Simulation summary

CrAl (Fd-3m), +3% biaxial strain in the (110) plane / DFT-PBEsol / maximum atom-resolved spin moment 1.530 Bohr magnetons / magnetocrystalline anisotropy per atom (positive favours an easy axis over an easy plane) -0.004 meV/atom / magnetocrystalline anisotropy energy density (positive for an easy axis) -0.050 MJ/m³ / orbital magnetic moment of the most magnetic element -0.006 Bohr magnetons / E_strain 16.77 meV/atom